First-principles data

Task: estimate the transition-state theory on optB88-vdW//r2SCAN+rVV10 result for WF6 adsorbed on clean (0001) surface of cobalt (A = 0.84 nm², P = 10 Pa) (remark: not checked against measurements).
Answer: log10 of the equilibrium fractional coverage by the intact molecule, ignoring reactions (250 °C) -10.5

Q: What does LDA give for Hf0.5Zr0.5O2 in the polar orthorhombic Pca2_1 structure with Mg replacing 3.12% of the cations and O vacancies on 1.56% (compensating) and 3.12% (uncompensated) of the O sites (zero stress, one Zr16Hf15MgO61 special quasirandom structure (SQS)) (remark: not checked against measurements)?
A: The lattice constant a is 5.167 Å, the lattice constant b is 4.993 Å and the lattice constant c is 5.015 Å.

Task: estimate the HISS result for F on O's site in amorphous Ga2O3 (at an O site originally bonded to Ga at 1.86 Å, Ga at 1.94 Å, Ga at 2.05 Å, Ga at 2.08 Å, Fermi level at the conduction band minimum, against ½F2 and ½O2) (remark: a learned potential made the glass; not checked against measurements; one site in one model; a lower form of another sort isn't counted).
Answer: formation energy (charge +1) 0.79 eV

Task: estimate the LAK on r2SCAN geometries result for an O atom (bonded to 1 Ga and 3 Zn; 3.41 Å from the defect) at an O vacancy (charge 0; the missing O was bonded to 2 Ga and 1 Zn; nearest metals Ga at 1.4 Å, Ga at 1.6 Å, Zn at 2.2 Å, Ga at 3.3 Å and In at 3.3 Å) in amorphous InGaZnO4 with a low mass density of 5.24 g cm⁻³ (remark: such values missed their lab check; a learned potential made the glass).
Answer: quadrupole coupling C_Q of ¹⁷O 2.07 MHz